{"compound": "aqueous cleavage of the Si-O bond of Si(CH2Cl)(OH)2-OSiH3 (a cluster model of a low-k film or a silane's monolayer) by HF2⁻", "system": "associative attack at 1 molar etchant, with 3 more water molecules included explicitly", "method": "r2SCAN-D4/SMD//B3LYP-D4", "remark": "this method missed its lab check; the change with temperature is unreliable", "lg(k/s⁻¹) per bond from Eyring theory at 80 °C and c(etchant) = 1 mol/L": 3.9}
{"compound": "α-Al2O3", "space_group": "R-3c", "system": "Sb on Al's site, charge +2, no free-carrier scattering, 1e20 defects/cm³, averaged over directions", "method": "r2SCAN + T-matrix and Boltzmann transport", "remark": "this method missed its lab check on dopants that give free carriers; the defect's scattering is probably a little low", "lattice thermal conductivity (LTC) at T = 200 K [W/m·K]": 46.3, "lattice thermal conductivity (LTC) at T = 400 K [W/m·K]": 21.4, "lattice thermal conductivity (LTC) at T = 600 K [W/m·K]": 14.7}
{"compound": "monoclinic (P21/c) ZrO2 with Y on 12.5% of the cation sites and compensating vacancies on 3.12% of the O sites, with the dopants filling adjacent cation planes in turn, normal to the polar phase's a axis", "system": "variable-cell relaxation to zero stress, Zr₂₈Y₄O₆₂ supercell", "method": "LDA", "remark": "not checked against measurements; the polar phase is strongly distorted", "energy above the polar orthorhombic phase (Pca2_1) [meV per formula unit]": -10.8}
{"compound": "amorphous organosilicate dielectric (SiCOH) averaging 0.67 methyl groups per silicon atom (simulated as Si₂₇C₁₈O₄₅H₅₄)", "system": "reaction Si-CH3 + NH3 → Si-NH2 + CH4 of one molecule with one Si-CH3 bond, for one representative 1.83 Å Si–C bond, attacked Si coordinated by 3 O and 1 C, leaving C by 3 H and 1 Si, at 108°, 111° and 113° to the breaking bond", "method": "PBE0-D3(BJ) on r2SCAN+rVV10 geometries", "remark": "barely checked against measurements; the glass is a bond-switching model; probably about 0.2 eV too low, to judge by coupled cluster on molecules", "energy of the activated complex relative to the free gas and the bare glass [eV]": 2.34, "energy barrier relative to the most stable pre-reaction complex at the bond [eV]": 2.58}
{"compound": "Dy-doped anatase TiO₂ with 2 Dy substituting for Ti and 1 oxygen vacancy per 16 formula units", "system": "lowest-energy config. found, stress = 0, SG Pm, ideal anatase axes a ≤ b", "method": "LDA", "remark": "not checked against measurements; the anatase cell is probably only metastable", "unit cell parameter a [angstrom]": 3.765, "b lattice parameter [angstrom]": 3.774, "c-axis length [angstrom]": 9.840, "volume per f.u. [Å^3]": 34.96, "largest departure of a unit-cell angle from 90° [degrees]": 0.1}
{"compound": "ZrSe₂ (top)/GaSe (bottom) bilayer with antiparallel alignment and AbbA CbA stacking", "system": "site letters run upward, cations lowercase and anions uppercase, layers constrained to equal in-plane lattice constants", "method": "r2SCAN+rVV10", "remark": "not checked against measurements", "stacking energy relative to AbbA BaC [meV per unit cell]": -15.55, "interlayer separation measured between the facing planes of atoms [angstrom]": 3.146, "out-of-plane potential difference (top minus bottom, in vacuum) [mV]": -82.7, "interlayer C-mode frequency (rigid-layer approximation) [cm-1]": 15.7, "interlayer breathing mode frequency in the rigid-layer approximation [cm-1]": 28.0, "interlayer electron transfer (bottom to top) [×10¹² cm⁻²]": 1.77}
{"compound": "zincblende gallium phosphide", "system": "vacancy–hydrogen complex (Va_Ga–Hᵢ), most stable geometry for each charge state", "method": "r²SCAN", "remark": "not checked against measurements", "lowest principal elastic dipole moment at charge -2 and E_F = E_v (positive sign: defect expands the lattice) [eV]": -5.6, "intermediate principal value of the force dipole tensor (elastic dipole, positive for dilation of the crystal) in the -2 charge state, E_F at the valence band top [eV]": -2.9, "largest principal value of the elastic dipole tensor in charge state -2 with the Fermi level at the VBM (positive for lattice expansion) [eV]": -2.9}
{"compound": "hexagonal gallium nitride", "system": "carbon on the gallium site (C_Ga)", "experiment": "GaN (P63mc): defect level below the conduction band 0.4 eV (for C, donor, tentatively C on Ga site)", "method": "r2SCAN with HSE06 band edges + a hydrogenic model with r2SCAN's band mass", "remark": "the host's gap may be too narrow; this method missed its lab check", "(+/0) level relative to the valence band maximum [eV]": 3.19, "(+/0) level's depth below the conduction band minimum [eV]": 0.03}
{"compound": "tetragonal polymorph of ZrO₂ (P42/nmc) with 12.5% of its cation sites taken by Y and 12.5% by Ta", "system": "relaxed lattice parameters and positions (zero stress), one Zr₂₄Y₄Ta₄O₆₄ SQS, no configurational averaging", "method": "r²SCAN", "remark": "the same calculation in r2SCAN+rVV10 missed its lab check", "energy above the polar orthorhombic phase (Pca2_1) [meV per formula unit]": -9.7}
{"compound": "Al1 Ir1", "space_group": "No. 221", "system": "[001](110) slip, in-plane biaxial strain of −2% (negative = compressive)", "method": "LDA on r2SCAN geometries", "remark": "not checked against measurements; the true top may lie between two points", "unstable stacking fault energy γ_usf with in-plane relaxation also allowed [mJ/m²]": 692}
{"compound": "gas-phase dissociative electron attachment e⁻ + Al(C5Me5)Me2 → Al(C5Me5)Me + CH3⁻", "method": "r2SCAN-D4//ωB97X-D3(BJ)", "remark": "not checked against measurements", "thermochemical threshold at 0 K [eV]": 3.13}
{"compound": "bond scission of adsorbed CH₃CH₂C(O)CHCHCCHCH that gives CH₃CH₂C(O)CCHCCHCH* and H* on molybdenum (110)", "method": "rev-vdW-DF2", "C–H distance in the transition state, breaking bond [angstrom]": 1.60, "imaginary frequency of the transition state (magnitude, rigid slab) [cm-1]": 968, "net Bader charge of the adsorbate at the transition state [e]": -2.46, "zero-point energy correction to the forward activation energy [eV]": -0.13}
{"compound": "isolated neutral He–B diatomic system", "system": "most stable electronic state found, E = 0 for the dissociated atoms", "method": "scalar-relativistic ωB97M-V", "remark": "not checked against measurements", "energy relative to the separated atoms at R = 1.2 Å [eV]": 2.179, "energy relative to the separated atoms at R = 1.3 Å [eV]": 1.696, "energy relative to the separated atoms at R = 1.4 Å [eV]": 1.323, "energy relative to the separated atoms at R = 1.5 Å [eV]": 1.027, "energy relative to the separated atoms at R = 1.6 Å [eV]": 0.788, "energy relative to the separated atoms at R = 1.8 Å [eV]": 0.447}
{"compound": "amorphous oxide with a metal composition of In:Ga:Zn = 1:1:2", "system": "O atom (bonded to 1 In and 3 Zn; to 2 In and 2 Zn without the defect; 3.05 Å from the defect) at an O vacancy holding two H (charge 0; as two H on metals; the missing O was bonded to 3 In and 1 Zn; nearest metals In at 2.1 Å, Zn at 2.3 Å, In at 2.5 Å, In at 2.6 Å and Zn at 3.4 Å)", "method": "HSE06 on r2SCAN geometries", "remark": "such values missed their lab check; a learned potential made the glass; includes a lasting rearrangement of the glass", "¹⁷O C_Q [MHz]": -2.86}
{"compound": "BaPtCd2", "space_group": "Cmcm", "system": "r2SCAN structure, axes a < c < b", "method": "HSE06 + Boltzmann transport with a constant mean free path", "remark": "the same calculation in r2SCAN missed its lab check; a component's sign depends on the scattering that is assumed; so anisotropic that a polycrystal's value can lie far from the mean", "ordinary R_H at 295 K (H ∥ a, low-field limit, negative if electron-like) [×10⁻¹⁰ m³/C]": 6.21, "ordinary Hall effect (OHE) coefficient in a weak b-axis magnetic field at 295 K (negative for electrons) [×10⁻¹⁰ m³/C]": 0.489, "normal Hall coefficient at 295 K in a weak magnetic field parallel to c (negative for n-type conduction) [×10⁻¹⁰ m³/C]": -2.02, "ordinary R_H at 295 K (low-field limit, directional average, negative if electron-like) [×10⁻¹⁰ m³/C]": 1.56}
{"compound": "gas-phase reaction Hf(CH3O)(MeCp)2(CH3) + cyclo[NHSiH2NHSiH2] → Hf(cyclo[NSiH2NHSiH2])(MeCp)2(CH3) + CH3OH", "system": "second reactant: a molecular model of a silazane ring of two Si; surface modeled: silicon nitride", "method": "r2SCAN-D4//ωB97X-D3(BJ)", "remark": "not checked against measurements; a structure keeps a stray imaginary mode; part of the path wasn't followed, so the barrier may be higher", "singlet TS enthalpy relative to isolated reactants (T = 298 K) [kJ/mol]": 41.7}